Computed values

At the HISS level, a boron–magnesium defect pair (B_{Si}–Mg_{Si}) in 4H-SiC (Si(k) and Si(k) sites, total magnetization 3 μ_B (q = 0) and 2 μ_B (q = -1), metastable structure at q = -1) (remark: the spin is unsure; such values missed their lab check) shows a PL FWHM (0 K, hole capture, initial charge -1) of 0.38 eV.
According to DD-r2SCAN, a scandium–vacancy defect pair (Sc_{Hf}–V_{O}) in baddeleyite-type HfO2 (oxygen site having 3 hafnium neighbours, mean distance 2.08 Å, excess of spin-up over spin-down worth 0 μB at charge +1 and 1 μB at charge 0, charge 0 relaxed to a metastable form) (remark: such values missed their lab check) has a luminescence band width at 0 K for capture of an electron by the defect with charge +1 of 0.52 eV.
At the HISS level, a germanium–tellurium defect pair (Ge_{Si}–Te_{Si}) in diamond cubic Si (overall spin moment 0 μB when the defect charge is +2, 1 μB when it is +1) (remark: such values missed their lab check) shows a luminescence band width at 0 K for capture of an electron by the defect with charge +2 of 0.07 eV and a PL FWHM (0 K, hole capture, initial charge +1) of 0.07 eV.